DFT results

Q: What does r2SCAN ΔSCF on r2SCAN+rVV10 geometries give for a surface Zn atom (bonded to 3 O, and to N of the adsorbate; 1.6 Å below the adsorbate-free surface's top heavy atom; one of 2 alike) beside intact adsorbed N2H4 on clean a-InGaZnO₄ slab (areal coverage of 0.86 per square nanometer) (remark: its lab check passed, but had no case like this; one small patch, and a learned potential made the glass; its calibration, in a metal, may not carry over)?
A: The core-level Zn 2p3/2 binding energy (from the vacuum level of the adsorbate-free surface, calibrated to one measured line) is 1027.57 eV.

Q: What does PBEsol + Kubo-Greenwood give for randomly placed Sc vacancies in Al2Sc in Fd-3m (5.9 per 100 lattice sites, or 18% of the Sc sites, atoms at rest, averaged over directions) (remark: not checked against measurements)?
A: The residual resistivity is 92.9 μΩ cm and the residual resistivity per defect concentration is 16 μΩ cm per % of sites.

Task: estimate the r2SCAN+rVV10 result for the reconstructed clean β-Ga₂O₃(010) surface after adsorption of 15.3 HCl molecules per nm² (1.37 nm² surface cell) (remark: a rebuilt layer, which a real surface needn't reach; from a provisional projection).
Answer: mean Cl-Ga ICOHP (added Cl bonded to 1 Ga) -6.38 eV and mean Cl-Ga bond order ICOBI (added Cl bonded to 1 Ga) 0.80

Q: What does harmonic transition-state theory on RPBE//rev-vdW-DF2 give for the formation of Me-amd* and Si* from SiC(CH₃)(NCH₃)₂* on the (111) surface of iridium (Me-amd: N,N'-dimethylacetamidinate) (remark: no saddle was found on the path)?
A: The log10 of the backward rate constant in s⁻¹ (300 °C, per site at unit coverages) is -14.3.

Task: estimate the DFT-HSE06 result for polar orthorhombic ZrO₂ (space group Pca2_1) with 6.25% of the cations replaced by Gd and 6.25% by Ta (σ = 0, Zr₂₈Gd₂Ta₂O₆₄ SQS (one configuration), monodomain, direction 1 = longest axis, direction 3 = +P defined from the fluorite structure) (remark: not checked against measurements).
Answer: elastic constant C44 86 GPa, elastic constant C55 78 GPa and elastic constant C66 117 GPa

Task: estimate the DFT-r2SCAN result for O-deficient site (V_O) with 2 H added, close to the a-Al₂O₃/a-In₃GaZn₂O₈ interface (a-In₃GaZn₂O₈ side of interface 2, d = 6.7 Å) (remark: one site in one model; the passivant doesn't stay bonded at the defect; the defect moves or rebonds away from this site; this method missed its lab check).
Answer: O-H bond length (charge state +4) 0.989 Å, harmonic O-H stretch wavenumber (charge state +4) 3190 cm-1, anharmonic O-H stretch wavenumber (charge state +4) 2813 cm-1, harmonic O-D stretch wavenumber (charge state +4) 2322 cm-1 and anharmonic O-D stretch wavenumber (charge state +4) 2128 cm-1

Task: estimate the transition-state theory on ωB97M-V//r2SCAN+rVV10 result for the reaction Hhfac → hfac* + H* (by O-H scission, opening one of the surface's Si-N bonds; Hhfac = hexafluoroacetylacetone (enol)) on a-Si₃N₄ with 4.3 NH₂/nm² and 4.3 NH/nm² (1.16 nm² periodic slab, gas held at 10 Pa) (remark: r2SCAN+rVV10 missed its lab check on sticking probabilities; its edge-sharing tetrahedra may be unusually reactive; one patch of a glass that a learned potential made; the slab has a lower form; with estimated vibrations).
Answer: log10 of the rate constant of the reaction from the adsorbed state in s⁻¹ (250 °C) 10.7

Q: What does r2SCAN+rVV10 give for the reaction SiMe3(NMe2) → SiMe3* + NMe2* (dissociative adsorption) on bare rutile SnO2(110) (1.29 nm² surface cell) (remark: sensitive to the slab's thickness)?
A: The zero-point correction to the activation barrier (from the adsorbed state) is -0.02 eV, the zero-point correction to the transition-state energy (relative to the separated reactants) is -0.03 eV and the zero-point correction to the adsorption energy before reaction is -0.01 eV.

Q: What does transition-state theory on optB88-vdW//r2SCAN+rVV10 give for the reaction O-H* + Ru(tmm)(CO)3 → O-Ru(CO)3(tmm·H)* (Ru(tmm)(CO)3 = tricarbonyl(trimethylenemethane)ruthenium) at a full inhibitor layer of aniline (bound by aniline + OH* → C6H6N* + H2O; 3.8 per nm²), less one molecule per cell, on disordered RuO₂ on Ru(0001) with an OH density of 3.8 nm⁻² (ruthenium native-oxide model) (1.57 nm² periodic slab, gas held at 10 Pa) (remark: not checked against measurements; its electronic state is in doubt; one patch of a glass that a learned potential made; other bonds change too; the product can fall back, so it assumes a further step that takes 1 s; with estimated vibrations)?
A: The log10 of the net rate per site in s⁻¹, ignoring competing reactions (150 °C) is -8.4, the log10 of the net rate per site in s⁻¹, ignoring competing reactions (250 °C) is -9.5 and the log10 of the net rate per site in s⁻¹, ignoring competing reactions (350 °C) is -10.2.

Q: What does RPBE//r2SCAN+rVV10 give for a neutral Ga atom on Ge's site in Ge(001) surface with a 2×1 surface unit cell and H termination (1.28 nm² surface cell) (remark: r2SCAN+rVV10 missed its lab check)?
A: The segregation energy from the ninth atomic layer to the sixth atomic layer (negative if favourable) is 0.01 eV and the segregation energy from the ninth atomic layer to the top atomic layer, with that site's H gone to the gas as ½ H2 (negative if favourable) is 0.30 eV.

Q: What does DFT-PBEsol give for Mg-substituted wurtzite BeO (50% cation-site substitution) (no applied stress, one SQS realization with cell contents Be₂₄Mg₂₄O₄₈) (remark: not checked against measurements)?
A: The electromechanical coupling kt² is 23.2 %.

Q: What does DD-PBE0 on HSE06 geometries give for the Ge self-interstitial in zinc-blende Si₀.₅Ge₀.₅ (an ordered alloy, charge +1, spin 1/2, about Cs symmetry, nucleus: Si with 4 Ge at 2.40 to 2.41 Å, 4.58 Å from the atom with the most spin, mean of 2 alike) (remark: this charge is never the stable one; the isotropic part lacks core polarization)?
A: The isotropic ²⁹Si hyperfine coupling a is -59.0 MHz and the axial ²⁹Si hyperfine coupling b (A∥ = a + 2b) is -2.23 MHz.